Calculated properties

We ran DFT-r2SCAN on IrLaO$_{6}$Ra$_{2}$ in Fm$\bar{3}$m, #225 and found that its spin stiffness D is 474 meV Å² and its exchange stiffness coefficient is 2.3 pJ/m.
When Ga$_{3}$IrMg in P2$_{1}$/m, #11 is calculated with DFT-r2SCAN, the principal component of the electric field gradient at the iridium site is 22.5 ×10²¹ V/m² and the asymmetry parameter of the electric field gradient at Ir is 0.50.
When Y3Au2In4 in C2/m is calculated with DFT-r2SCAN, the principal component of the electric field gradient at the gold site is 29.8 ×10²¹ V/m², the asymmetry parameter of the electric field gradient at Au is 0.29, the magnitude of C$_{Q}$(Au) is 394 MHz and the highest Au NQR frequency is 200 MHz.
We ran HSE06 with spin–orbit coupling on Sn4GeTe4Se in R3m and found that its undoped Seebeck coefficient α at 600 K (scattering rate ∝ DOS) is 45 μV/K.
We ran r2SCAN with HSE06 band edges on the point defect $\mathrm{Fe_{Hf}}$ in Hf$_{3}$O$_{8}$Sr$_{2}$ in C2/m, #12 (site 4h at 0 0.26 0.5, in the growth that favours it most) and found that its ΔE$_{f}$(q = +2) with the Fermi energy at the VBM is -1.31 eV, its ΔE$_{f}$(q = +1) with the Fermi energy at the VBM is -0.89 eV, its ΔE$_{f}$(q = 0) with the Fermi energy at the VBM is 0.95 eV, its ΔE$_{f}$(q = -1) with the Fermi energy at the VBM is 2.98 eV, its ΔE$_{f}$(q = -2) with the Fermi energy at the VBM is 7.03 eV and its ΔE$_{f}$(q = -3) with the Fermi energy at the VBM is 12.90 eV.
We ran DFT-r2SCAN on PtSiZr$_{4}$ in P4/mcc, #124 and found that its ħω_p is 2.24 eV, its √⟨v_F²⟩ is 2.52 ×10⁵ m/s, its ρ$_{0λ}$ product is 27.8 ×10⁻¹⁶ Ω m², its smallest intraband plasma frequency is 1.83 eV, its largest intraband plasma frequency is 2.90 eV and its ρλ along the most favorable axis is 18.7 ×10⁻¹⁶ Ω m².
When AuRh$_{4}$Y$_{5}$ in P4/mmm, #123 is calculated with DFT-r2SCAN, the principal component of the electric field gradient at the gold site is 2.75 ×10²¹ V/m², the asymmetry parameter of the electric field gradient at Au is 0.00, the magnitude of C$_{Q}$(Au) is 36.4 MHz and the highest Au NQR frequency is 18.2 MHz.
When vanadium pentoxide in C2/m, #12 is calculated with DFT-r2SCAN, the electron polaron mass is 6.2 m_0 and the effective mass of the hole polaron is 9.7 m_0.
We ran DFT-r2SCAN on 193Ir Mössbauer spectroscopy of CaGeIrZn in R3m, #160 and found that its iridium quadrupole splitting Δ is 3.27 mm/s, its principal component of the electric field gradient at the iridium site is 21.2 ×10²¹ V/m² and its asymmetry parameter of the electric field gradient at Ir is 0.00.
When Ga$_{2}$Ir in Cmcm, #63 is calculated with r2SCAN with spin–orbit coupling (remark: The undoped crystal's own electrons and holes change the coefficient by 10 μV/K or more up to 10²¹ per cm³ at 300 K, up to 10²¹ at 600 K and up to 10²¹ at 900 K, and the second set's often at heavier doping and lower temperature too. Those values hang on the overlap, and on giving electrons and holes the same relaxation time. HSE06 gives these bands no gap), the undoped Seebeck coefficient at 900 K is 3 μV/K.
When Br$_{6}$CsGaNp in P312, #149 is calculated with r2SCAN+rVV10 shifted to the HSE06 gap, the 589 nm absorption coefficient due to k-conserving transitions is 14 per μm.
We ran DFT-r2SCAN on 197Au Mössbauer spectroscopy of AuGa$_{4}$Pt in P4/mmm, #123 and found that its gold quadrupole splitting Δ is -0.38 mm/s, its principal component of the electric field gradient at the gold site is -3.58 ×10²¹ V/m² and its asymmetry parameter of the electric field gradient at Au is 0.00.
We ran r2SCAN+rVV10 with HSE06 band edges on the Ba$_{3}$Nb$_{2}$O$_{8}$(0001)/InF$_{3}$(01$\bar{1}$2) heterojunction and found that its valence band lineup (Ba$_{3}$Nb$_{2}$O$_{8}$ measured from InF$_{3}$) is 3.03 eV and its conduction band lineup (Ba$_{3}$Nb$_{2}$O$_{8}$ measured from InF$_{3}$) is 2.78 eV.
We ran r2SCAN+rVV10 on CuNb$_{2}$S$_{2}$Se$_{4}$ in C2/m, #12 and found that its E$_{hull}$ is 71 meV/atom, its crystal binding energy relative to isolated atoms is 4.61 eV atom⁻¹, its DOS at the Fermi level is 0.30 per eV per atom and its γ$_{bare}$ is 6.39 mJ/(mol K²).
We ran DFT-r2SCAN on Hg$_{2}$Sr in P6/mmm, #191 and found that its lowest plasmon energy is 2.34 eV and its width of the transparent region above the plasmon frequency is 0.00 eV.
When a film of LaGe on InGaP$_{2}$(001) is calculated with r2SCAN with HSE06 band edges (remark: this method failed its lab check), the φ$_{Bn}$ is 0.08 eV.
When Ag$_{2}$BiF$_{6}$ in Pmn2$_{1}$, #31 is calculated with DFT-r2SCAN, the net magnetization is 0.1 μ_B/atom.
When CsEu$_{2}$F$_{7}$ in C2/m, #12 is calculated with DFT-r2SCAN, the 5p orbital population per Cs atom (occupied states) is 5.9, the centre of gravity of the occupied Cs 5p states with respect to the top of the valence band is -5.56 eV, the 5d orbital population per Eu atom (occupied states) is 0.9, the centre of gravity of the occupied Eu 5d states with respect to the top of the valence band is -3.34 eV, the 4f orbital population per Eu atom (occupied states) is 6.1 and the centre of gravity of the occupied Eu 4f states with respect to the top of the valence band is -0.71 eV.
We ran r2SCAN with spin–orbit coupling on InLaS$_{3}$ in Pnma, #62 (remark: The undoped crystal's own electrons and holes change the coefficient by 10 μV/K or more up to 10¹⁸ per cm³ at 900 K, and the second set's often at heavier doping and lower temperature too. Those values hang on the gap, and on giving electrons and holes the same relaxation time. r2SCAN usually makes a gap too narrow. HSE06 gives these bands a gap of 1.79 eV) and found that its undoped Seebeck coefficient at 600 K is -411 μV/K.
We ran DFT-r2SCAN on WFe5Ir6 in Immm and found that its asymmetry parameter of the electric field gradient at W is 0.47.
We ran r2SCAN with HSE06 band edges on vanadium incorporated on the niobium sublattice in monoclinic aluminum niobate and found that its number of unpaired electrons in the -2 charge state is 2.
We ran r2SCAN+rVV10 on 197Au Mössbauer spectroscopy of AuRbSe$_{2}$ in P4/mbm, #127 and found that its gold quadrupole splitting Δ is 2.31 mm/s, its principal component of the electric field gradient at the gold site is 21.2 ×10²¹ V/m² and its asymmetry parameter of the electric field gradient at Au is 0.44.
When Na2Ce2Cl7 in Imm2 is calculated with r2SCAN+U shifted to the HSE06 gap, the 589 nm absorption coefficient due to k-conserving transitions is 2.1 per μm and the theoretical maximum power conversion efficiency of a 0.5 μm thick solar cell from direct absorption is 15.3 %.
We ran r2SCAN with spin–orbit coupling on Mn$_{2}$Ni$_{9}$Ta in P4/mmm, #123 and found that its orbital contribution to the Ta magnetic moment with spins oriented along the c axis is 0.008 μB, its orbital contribution to the Mn magnetic moment with spins oriented along the c axis is 0.015 μB, its Ta orbital magnetic moment (spin quantization axis along a) is 0.011 μB and its Mn orbital magnetic moment (spin quantization axis along a) is 0.015 μB.
We ran HSE06 with spin–orbit coupling on Cd4ZnTe5 in R3m and found that its undoped Seebeck coefficient α at 600 K (scattering rate ∝ DOS) is -1078 μV/K.
We ran DFT-r2SCAN on 193Ir Mössbauer spectroscopy of AgIn$_{4}$Ir in I4/mcm, #140 and found that its iridium quadrupole splitting Δ is 0.46 mm/s, its principal component of the electric field gradient at the iridium site is 2.99 ×10²¹ V/m² and its asymmetry parameter of the electric field gradient at Ir is 0.00.
When the point defect $\mathrm{Fe_{Hf}}$ in Hf$_{33.33}$O$_{66.67}$ glass (mean over sites) is calculated with DFT-r2SCAN (remark: the same calculation in HSE06 failed its lab check; a learned potential made the glass), the acceptor ionization energy (0/-1) is 1.07 eV, the E(-1/-2) - E$_{VBM}$ is 2.95 eV and the E(-2/-3) - E$_{VBM}$ is 4.51 eV.
When Li2FeCl4 in Cmmm is calculated with r2SCAN+U shifted to the HSE06 gap, the E$_{onset}$ (direct absorption, α = 1/μm) is 4.08 eV, the calculated onset energy in excess of the band gap E$_{g}$ is 0.23 eV, the E$_{onset}$ (direct absorption, α = 10/μm) is 5.56 eV, the 589 nm absorption coefficient due to k-conserving transitions is 0.00 per μm and the theoretical maximum power conversion efficiency of a 0.5 μm thick solar cell from direct absorption is 0.0 %.
We ran DFT-r2SCAN on the 193Ir Mössbauer spectrum of Mg5RhIr2 in Pbam and found that its iridium quadrupole splitting Δ is 1.75 mm/s, its principal component of the electric field gradient at the iridium site is 10.4 ×10²¹ V/m² and its asymmetry parameter of the electric field gradient at Ir is 0.73.
When FeVZn in P3m1, #156 is calculated with r2SCAN with spin–orbit coupling, the orbital contribution to the Fe magnetic moment with spins oriented along the c axis is 0.043 μB and the Fe orbital magnetic moment (spin quantization axis along a) is 0.046 μB.
We ran DFT-r2SCAN on 193Ir Mössbauer spectroscopy of Ir$_{4}$LaMg$_{8}$ in I4/mmm, #139 and found that its iridium quadrupole splitting Δ is -6.39 mm/s, its principal component of the electric field gradient at the iridium site is -41.4 ×10²¹ V/m² and its asymmetry parameter of the electric field gradient at Ir is 0.08.
When CoRh$_{6}$Zn in C2/m, #12 is calculated with r2SCAN with spin–orbit coupling, the anisotropy constant K is 0.17 MJ/m³ and the magnetocrystalline anisotropy (MCA) is 0.11 meV per magnetic atom.